DFT results

| Formula | Space group | Case | Theory | Result | experiment |
|---|---|---|---|---|---|
| YIrCd2 | Cmcm | (112) surface | r2SCAN meta-GGA | surface energy 1.09 J/m² | - |
| Pb7Bi4Se13 | C2/m | (10-3) surface | r2SCAN meta-GGA | surface energy 0.34 J/m² | - |
| InCl3 | P63/mmc | - | r²SCAN+rVV10 | density 3.10 g/cm³; energy above competing phases 162 meV/atom; cohesive energy 2.94 eV/atom | InCl3 (C2/m): density = 3.46 g/cm³ (298 K), cohesive energy = 2.92 eV per atom (heats of formation) |
| SiO2 | C2/m | - | HSE06 hybrid DFT | calculated band gap 7.68 eV | SiO2 (amorphous, fused silica): band gap = 9.0 eV (298 K) |